Simulation summary

Compound & Theory & Remark & CBO (film relative to the substrate) [eV] \\
\hline
lead fluorobromide (001) on hexagonal silicon nitride (10$\bar{1}$0) & r²SCAN+rVV10 with HSE06 band edges & - & -3.93 \\
Ba$_3$P$_4$(110) on palladium diselenide (001) & r²SCAN+rVV10 with HSE06 band edges & - & 0.46 \\
SrN$_2$O$_6$(111) on Sb$_2$TeSe$_2$(0001) & r²SCAN+rVV10 with HSE06 band edges & this method missed its lab check & 1.00 \\
thallium bromide (110) on InGaO$_3$(11$\bar{2}$0) & r²SCAN+rVV10 with HSE06 band edges & this method missed its lab check & -0.20 \\
ferroelectric orthorhombic zirconia(100) on calcium peroxide (001) & r²SCAN+rVV10 with HSE06 band edges & this method missed its lab check & -0.28 \\
bismuth oxysulfide (021) on potassium tetrachloropalladate(II) (100) & r²SCAN+rVV10 with HSE06 band edges & this method missed its lab check & -0.66 \\
silver indium selenide (101) on bismuth triiodide (01$\bar{1}$2) & r²SCAN+rVV10 with HSE06 band edges & this method missed its lab check & 0.06 \\
P63/mmc InGaO3(0001) on I4/mmm Bi2O2Se(112) & r²SCAN+rVV10 with HSE06 band edges & this method missed its lab check & 0.48 \\
lanthanum borate (101) on bismuth oxyfluoride (001) & r²SCAN+rVV10 with HSE06 band edges & this method missed its lab check & 3.33 \\
SiGe(110) on magnesium germanium phosphide (110) & r²SCAN+rVV10 with dielectric-dependent hybrid r²SCAN band edges & not checked against measurements & 0.02 \\
lead selenide (111) on hexagonal zinc sulfide (10$\bar{1}$0) [4H polytype] & r²SCAN+rVV10 with HSE06 band edges & this method missed its lab check & -1.52 \\
cesium lead fluoride (100) on Ca$_2$ZnN$_2$(001) & r²SCAN+rVV10 with HSE06 band edges & this method missed its lab check & 0.32 \\
Fm-3m PbF2(110) on Pm-3m KZnF3(110) & r²SCAN+rVV10 with HSE06 band edges & this method missed its lab check & -0.55 \\
bismuth oxyselenide (112) on BaAl$_2$Te$_4$(100) & r²SCAN+rVV10 with HSE06 band edges & this method missed its lab check & -1.06 \\
lead selenide (100) on palladium sulfide (001) & r²SCAN+rVV10 with HSE06 band edges & - & -0.16 \\
magnesium tantalate (100) on lead fluorobromide (001) & r²SCAN+rVV10 with HSE06 band edges & this method missed its lab check & 0.27 \\
Bi$_2$Se$_3$O$_{10}$(110) on bismuth oxyselenide (103) & r²SCAN+rVV10 with HSE06 band edges & this method missed its lab check & 1.89 \\
InGaP$_2$(100) [zincblende (110)] on lead selenide (100) & r²SCAN+rVV10 with HSE06 band edges & this method missed its lab check & 1.26 \\
lead sulfide (100) on cubic gallium nitride (110) & r²SCAN+rVV10 with HSE06 band edges & this method missed its lab check & -1.10 \\
Immm RbO(011) on P63mc PbI2(0001) [4H polytype] & r²SCAN+rVV10 with HSE06 band edges & this method missed its lab check & 3.53 \\
bismuth germanate (100) on tin monoxide (001) & r²SCAN+rVV10 with HSE06 band edges & this method missed its lab check & 1.13 \\
ScAl$_3$N$_4$(010) [wurtzite (11-20)] on bismuth oxytelluride (112) & r²SCAN+rVV10 with HSE06 band edges & - & 3.29 \\
thallium bismuth sulfide (10$\bar{1}$4) on TiPtGe(110) & r²SCAN+rVV10 with HSE06 band edges & this method missed its lab check & -0.97 \\
magnesium pyrovanadate (001) on lead selenide (110) & r²SCAN+rVV10 with HSE06 band edges & this method missed its lab check & 0.43 \\